{"compound": "cubic Sc4Ge3(100) surface", "space_group": "I-43d", "method": "RPBE", "DFT-RPBE adsorption energy Ead of molecularly adsorbed CH4 [eV]": -0.16}
{"compound": "ferberite (FeWO4)", "space_group": "P2/c", "method": "r2SCAN+rVV10", "ΔHf [eV per atom]": -2.08, "observed": "formation enthalpy = -276 kcal/mol (298 K)"}